Simulation summary

FeSc2O4(OH) (P3m1) by r2SCAN => crystallographic density Dx 3.85 g/cc, formation energy ΔEcp relative to the most competing phases 47 meV atom⁻¹, cohesive energy Ec 6.00 eV per atom
rubidium thallium manganese fluoride RbTlMnF5 (Pmmm) by r²SCAN+U => maximum magnetic moment on an individual atom 3.29 Bohr magnetons, magnetization 0.00 T, ferromagnetic stabilization energy relative to the lowest competing magnetic order -43 meV per magnetic atom